Q: What does r2SCAN+D4 give for BNbO4 (I4_1/amd, No. 141) (remark: without LO-TO splitting)?
A: The highest zone-center phonon is 992 cm⁻¹.

Q: What does AMSET (r2SCAN's bands fitted to HSE06's, with spin-orbit coupling) give for the zinc aluminum arsenide ZnAl2As4 (Pna2_1, No. 33) (temperature: 300, bands: hse06, carriers: holes, doping: 19)?
A: The mobility of holes at 300 K by AMSET is 172 cm²/(V s), the mobility of holes at 300 K by AMSET along the second-best axis is 141 cm²/(V s), the share of polar phonons in the pure crystal's scattering of holes at 300 K is 93 %, the rate at which polar phonons scatter holes in the pure crystal at 300 K is 12.9 per ps, the mobility with 10¹⁹ holes per cm³ at 300 K by AMSET is 94 cm²/(V s) and the conductivity with 10¹⁹ holes per cm³ at 300 K by AMSET is 151 S/cm.

Q: What does HSE06 give for lithium tetrachloroiodate (LiICl4) (P-1, No. 2)?
A: The calculated band gap is 3.17 eV.

Q: What does r²SCAN give for ordered BSe0.5S0.5 (R3m, No. 160)?
A: The hole mass in the heaviest direction is 2.06 mₑ, the density-of-states mass of the holes is 1.19 mₑ, the holes' distance to the next band at their edge is 0.79 eV, the holes' least distance to the next band, among the states near their edge is 0.69 eV and the limited density-of-states mass of the electrons is 3.04 mₑ.

Q: What does HSE06 with spin-orbit coupling give for the calcium silver bismuth arsenide Ca2Ag2BiAs (P2_1/m, No. 11)?
A: The inversion energy by HSE06 (negative if inverted) is -0.41 eV.

Task: estimate the DD-RSH-CAM with spin-orbit coupling result for demicheleite-(Cl) (bismuth thiochloride).
Answer: calculated band gap 2.22 eV
When it is measured, the band gap is 1.89 eV (SbSI type).

Q: What does the learned potential PET-OMATPES, at its own relaxed structure and not DFT's give for the nickel palladium tin phosphide Ni3Pd3Sn2P (P-62m, No. 189)?
A: The volume in a learned potential, at its own relaxed structure is 14.57 Å³ per atom, the formation energy in a learned potential, at its own relaxed structures is -0.400 eV per atom and the energy above rivals in a learned potential, at its own relaxed structures is 75 meV per atom.

Task: estimate the r2SCAN+rVV10 result for the calcium arsenide CaAs (P6_3/mmc, No. 194).
Answer: density 3.71 g/cm³, energy above competing phases 27 meV/atom, cohesive energy 3.90 eV/atom and states at Fermi level 0.23 per eV per atom

Task: estimate the r²SCAN result for the Ti-W compound Ti2W (P-3m1, No. 164).
Answer: largest atomic moment 0.44 μB, magnetisation 0.00 T, size of the spin polarisation at Fermi level 0.0 % and lead of parallel spins over the best other order -10 meV per magnetic atom

Q: What does r2SCAN+rVV10 give for ordered Zr0.5Ti0.5S3 (P2_1/m, No. 11)?
A: The density is 3.48 g/cm³, the energy above competing phases is 17 meV/atom and the cohesive energy is 4.95 eV/atom.

Q: What does GGA-PBEsol give for the tantalum selenide Ta3Se2 (I4/mmm, No. 139)?
A: The phonon-limited resistivity at 300 K along the best direction is 19.19 μΩ cm, the ratio of the highest to the lowest resistivity by direction is 10.27, the phonon-limited resistivity at 77 K by Ziman's formula is 4.81 μΩ cm, the rise of the phonon-limited resistivity with temperature at 300 K is 0.35 % per K, the Drude lifetime of the electrons at 300 K is 9.4 fs and the plasma energy in PBEsol is 4.36 eV.

Task: estimate the r2SCAN+D4 result for alpha-bismuth(I) iodide.
Answer: magnetic moment 0.00 μB per atom